Q: What does transition-state theory on RPBE give for a single Co adatom at a close-packed step of fcc Co(100) (remark: the same calculation in r2SCAN+rVV10 missed its lab check on barriers; the prefactor is assumed, and may be tenfold off)?
A: The exchange rate per path for step descent at 25 °C is 0.27 s⁻¹, the exchange rate per path for step descent at 100 °C is 120 s⁻¹, the exchange rate per path for step descent at 250 °C is 120000 s⁻¹ and the exchange rate per path for step descent at 400 °C is 5.4e+06 s⁻¹.

Q: What does RPBE on r2SCAN+rVV10 geometries give for Cd single atom on defective free-standing 1H-WS2 monolayer with a four-atom vacancy (1 W + 3 neighbouring S) cut from the upper side (remark: the same calculation in r2SCAN+rVV10 missed its lab check)?
A: The binding energy at the most stable site, relative to the free atom (positive = bound) is -0.02 eV, the ΔE_TS for atom permeation, referenced to the gas-phase atom is 0.61 eV, the energy of the lowest-energy site referenced to the adatom on the pristine sheet is -0.13 eV and the energy at the top of the pass-through path measured from the adatom state on the pristine monolayer is 0.46 eV.

Q: What does HSE06 give for a carbon–tungsten defect pair (C_O–W_Hf) in ordered Hf0.5Zr0.5O2 [Pc] (polar orthorhombic phase, Hf and Zr in alternate (001) planes, charge -1, spin 1/2, on the O site with 1 Hf and 2 Zr at a mean 2.11 Å, about C1 symmetry, nucleus: Zr with 7 O at 2.04 to 2.24 Å, 3.41 Å from the atom with the most spin) (remark: hardly checked against measurements for such a metal; the isotropic part lacks core polarization)?
A: The axial hyperfine parameter b of ⁹¹Zr (defined by A∥ = a + 2b) is 0.60 MHz.

Task: estimate the RPBE on rescaled PBEsol geometries result for the (210) surface of Rh [Fm-3m] (unreconstructed, vicinal to (110)) (remark: not checked against measurements).
Answer: E_surf 2.3 J/m²